Calculated properties

Task: estimate the r2SCAN+U+rVV10 result for a (100)-oriented surface of sodium cuprate(III) [P21/c, no. 14].
Answer: surface energy 0.97 J/m²

Q: What does DFT-r2SCAN give for NiCu2Al3 [P-3m1, no. 164]?
A: The calculated band gap is 0.00 eV.

Q: What does DFT-r2SCAN give for Sr3CrO5 [P4/ncc, no. 130]?
A: The largest atomic moment is 1.47 μB, the magnetisation is 0.00 T and the lead of parallel spins over the best other order is -1 meV per magnetic atom.

Task: estimate the DFT-r2SCAN result for Mg5Rh2Pd [I4/mmm, no. 139].
Answer: formation energy -0.43 eV per atom

Q: What does DFT-r2SCAN give for a (001)-oriented surface of HfNiPd [P4/nmm, no. 129] (spin-unpolarized)?
A: The surface energy is 1.51 J/m².

Task: estimate the DFT-r2SCAN result for a (011)-oriented surface of Cu3SeCl2 [Imm2, no. 44].
Answer: surface energy 0.20 J/m²

Task: estimate the DFT-r2SCAN result for a (510)-oriented surface of Co2SiP [C2/m, no. 12] (spin-unpolarized).
Answer: work function 5.01 eV

Q: What does DFT-r2SCAN give for a (011)-oriented surface of CaYZn4 [Imm2, no. 44]?
A: The surface energy is 0.89 J/m².

Q: What does DFT-r2SCAN give for Zr4C3Te2 [P63/mmc, no. 194]?
A: The net magnetic moment is 0.00 μB per atom.

Q: What does r2SCAN+rVV10 give for BiSb4(N2)(N3)11 [P1, no. 1]?
A: The density is 3.16 g/cm³, the energy above competing phases is 624 meV/atom and the cohesive energy is 3.94 eV/atom.

Task: estimate the DFT-HSE06 result for Ti2GeO6 [Pnnm, no. 58].
Answer: calculated least direct gap 3.33 eV, density 4.89 g/cm³ and energy above competing phases 25 meV/atom

Q: What does DFT-HSE06 give for Ca3ZnO4 [I-43m, no. 217]?
A: The calculated band gap is 4.81 eV.

Q: What does DFT-r2SCAN give for Hf2N2Te [Immm, no. 71]?
A: The density is 8.90 g/cm³ and the cohesive energy is 6.56 eV/atom.

Task: estimate the r2SCAN+rVV10 result for ZnSn2Se5 [P-1].
Answer: density 5.77 g/cm³, energy above competing phases 57 meV/atom and cohesive energy 3.25 eV/atom

Task: estimate the r2SCAN+rVV10 result for Mg2RhGa [P63/mmc].
Answer: net magnetic moment 0.00 μB per atom

Q: What does r2SCAN+rVV10 give for CsAsS6 [Pmn21, no. 31]?
A: The volume is 28.6 Å³ per atom.

Task: estimate the DFT-r2SCAN result for Sc3BiN [Cmcm, no. 63].
Answer: volume 19.6 Å³ per atom

Q: What does r2SCAN+D4 give for Hf2N3H2 [C2/m, no. 12]?
A: The shear modulus is 104 GPa and the Young's modulus is 261 GPa.

Task: estimate the DFT-r2SCAN result for a (130)-oriented surface of W3CoB3 [Cmcm, no. 63] (spin-unpolarized).
Answer: surface energy 3.15 J/m²

Q: What does r2SCAN+U give for a (221)-oriented surface of tungsten dioxide [Pbcn, no. 60]?
A: The surface energy is 1.54 J/m².

Task: estimate the DFT-HSE06 result for Cu2AlBSe4 [I-4, no. 82].
Answer: calculated least direct gap 2.65 eV, calculated band gap with spin-orbit coupling 2.60 eV, density 5.14 g/cm³ and energy above competing phases 14 meV/atom

Task: estimate the DFT-r2SCAN result for CsHg4In2Ga3Se6S6 [P1, no. 1].
Answer: calculated least direct gap 1.42 eV

Task: estimate the DFT-r2SCAN result for a (010)-oriented surface of Li2BaSrP2 [Pnnm, no. 58].
Answer: surface energy 0.59 J/m²

Q: What does DFT-r2SCAN give for a neutral nitrogen vacancy (V_N) in CrZr31O15N33 [P1, no. 1]?
A: The change of the net moment by a vacancy is 1 μB.

Task: estimate the r2SCAN+rVV10 result for AgSb4Te4F30 [I-4, no. 82].
Answer: formation energy -2.23 eV per atom

Q: What does a fit to the RPA's screening (on r2SCAN's bands) give for Cu2Hg2CdBe3Al2Te10 [C2, no. 5]?
A: The inverse range of the screening is 1.17 Å⁻¹.

Q: What does DFT-HSE06 give for Ca2Mo3O8 [R3m, no. 160]?
A: The formation energy is -2.36 eV per atom.

Q: What does r2SCAN+U give for a (11-2)-oriented surface of Ni9Al2O12 [C2/m, no. 12]?
A: The surface energy is 1.65 J/m².

Q: What does an optimally tuned hybrid (PBE-based, with a spin-orbit correction) give for Ba2HfTiO6 [Fm-3m]?
A: The calculated excess of the least direct gap over the band gap, by the optimally tuned hybrid is 0.00 eV.

Task: estimate the DFT-HSE06 result for CuMg5Sn11TaO30 [Cm, no. 8].
Answer: formation energy -1.91 eV per atom

Q: What does DFT-r2SCAN give for a neutral manganese vacancy (V_Mn) in MnNiAl2 [P4/mmm, no. 123]?
A: The change of the net moment by a vacancy is -2.72 μB.

Q: What does r2SCANh give for Na2BaSr6Si2S7 [P21/m]?
A: The calculated least direct gap is 2.37 eV, the calculated band gap with spin-orbit coupling is 2.37 eV, the density is 3.32 g/cm³ and the energy above competing phases is 40 meV/atom.